First-principles data

formula & symmetry & case & method & result \\
\hline
HfZr$_3$N$_4$ & No. 187 & $\mathrm{Pb_{Hf}}$, 1 in 4 & vdW-DF-cx & electronic DOS in a window of about ±0.4 eV centered on the Fermi energy 0.280 states/eV per atom \\
rocksalt zirconium mononitride & No. 225 & - & HISS & electronic DOS in a window of about ±0.4 eV centered on the Fermi energy 0.253 states/eV per atom \\
TiNiAl2 & P3m1 & neutral O interstitial, 36-atom cell & r2SCAN+rVV10 & electronic DOS in a window of about ±0.4 eV centered on the Fermi energy 0.609 states/eV per atom \\
MgNiIn$_5$ & No. 123 & neutral $\mathrm{V_{Ni}}$, 28-atom cell & PBEsol & electronic DOS in a window of about ±0.4 eV centered on the Fermi energy 0.431 states/eV per atom \\
HfNbMnCo & No. 216 & neutral $\mathrm{O_{i}}$, 32-atom cell & PBEsol & electronic DOS in a window of about ±0.4 eV centered on the Fermi energy 0.746 states/eV per atom; spin polarisation near the Fermi level 18.79 %; total magnetic moment per cell 7.891 Bohr magnetons; maximum local spin moment 0.900 Bohr magnetons \\
W$_2$CoRh & No. 1 & - & r2SCAN+rVV10 & electronic DOS in a window of about ±0.4 eV centered on the Fermi energy 0.783 states/eV per atom \\
La3Pt3Ge & P-1 & - & HSE12 & electronic DOS in a window of about ±0.4 eV centered on the Fermi energy 0.561 states/eV per atom \\
La$_2$Y$_3$Pt$_2$ & No. 2 & - & r2SCAN & electronic DOS in a window of about ±0.4 eV centered on the Fermi energy 1.106 states/eV per atom \\